Simulation summary

crystal & system & method & remark & result \\
\hline
F-43m GaAs host with hafnium incorporated at 1.56% of the gallium lattice positions (3.4×10²⁰ cm⁻³) & periodic dopants in charge state q = 0, undoped lattice parameters from r2SCAN, w/o SOC & LAK on r2SCAN geometries & not checked against measurements & magnetic moment per dopant atom 0.95 μB; Hf local moment 0.44 μB; magnetic moment on the atoms neighboring Hf -0.05 μB \\
P63mc 4H-SiC with 1.56% substitution of C by Cd (7.6×10²⁰ cm⁻³) & ordered neutral h-site dopants, 4 Si neighbors, undoped-host lattice (r2SCAN), site sym. 3m, w/o SOC & TASK on r2SCAN geometries & not checked against measurements & magnetic moment per dopant atom 2 μB; Cd local moment 0.43 μB; magnetic moment on the atoms neighboring Cd 0.46 μB \\